DFT results

DFT-PBE gives a neutral Sc vacancy (V_Sc) in L12 ScPt3 (32-atom supercell) a mean outward displacement of first-shell atoms from the defect site of -0.038 Å and a maximum host-atom displacement Δr_max of 0.038 Å.

DFT-PBEsol gives a neutral Si vacancy (V_Si) in YScSi2O7 (C2, #5) (33-atom supercell) a mean outward displacement of first-shell atoms from the defect site of -0.091 Å and a maximum host-atom displacement Δr_max of 0.912 Å.

DFT-PBEsol predicts that a neutral N-on-C antisite defect (N_C) in CrMo3C2N2 (P-6m2, #187) (32-atom supercell) has a mean outward displacement of first-shell atoms from the defect site of 0.004 Å and a maximum host-atom displacement Δr_max of 0.025 Å.

DFT-r2SCAN predicts that a neutral S vacancy (next to 3 Cd and 1 Mg) in CdMg3S3Te (P3m1) (32-atom cell) has a mean outward displacement of first-shell atoms from the defect site of -0.117 Å and a maximum host-atom displacement Δr_max of 0.859 Å.